formula	space group	system	functional	remark	result
ZrMoN2	No. 25	-	DFT-PBE	-	mean density of states in a window of roughly ±0.2 eV centred on E_F 0.110 states/eV per atom
Hf2NbN2	No. 160	-	DFT (LDA)	-	mean density of states in a window of roughly ±0.2 eV centred on E_F 0.372 states/eV per atom
W2MoN3	P-6m2	-1% uniaxial strain along [1-100]	LAK	-	mean density of states in a window of roughly ±0.2 eV centred on E_F 0.531 states/eV per atom
AlB2-type NbB2	P6/mmm	-1% uniaxial strain along [0001]	DFT-PBEsol	-	mean density of states in a window of roughly ±0.2 eV centred on E_F 0.329 states/eV per atom; mean Fermi velocity ⟨v_F⟩ 8.319 10⁵ m/s; E_strain 1.183 meV atom⁻¹; σ_uniaxial (tensile > 0) -3.599 GPa
SmCo2Al3	No. 191	-	DFT-r2SCAN	doubtful: the run may have ended in a false, metastable or unconverged electronic or spin state	mean density of states in a window of roughly ±0.2 eV centred on E_F 1.760 states/eV per atom; spin polarisation near the Fermi level 37.06 %; maximum spin magnetic moment on a single atom 5.325 Bohr magnetons
MnFe	No. 221	-	DFT (LDA)	-	mean density of states in a window of roughly ±0.2 eV centred on E_F 1.263 states/eV per atom; mean Fermi velocity ⟨v_F⟩ 2.847 10⁵ m/s; spin polarisation near the Fermi level 53.80 %; maximum spin magnetic moment on a single atom 1.589 Bohr magnetons
Co3Ag	No. 47	+3% biaxial strain in the (001) plane	DFT-r2SCAN	-	mean density of states in a window of roughly ±0.2 eV centred on E_F 0.826 states/eV per atom; mean Fermi velocity ⟨v_F⟩ 3.694 10⁵ m/s; spin polarisation near the Fermi level -67.37 %; maximum spin magnetic moment on a single atom 1.980 Bohr magnetons
MoIrGe2	No. 4	-2.4% biaxial strain in the (001) plane, other dimensions held	PW91	-	mean density of states in a window of roughly ±0.2 eV centred on E_F 0.603 states/eV per atom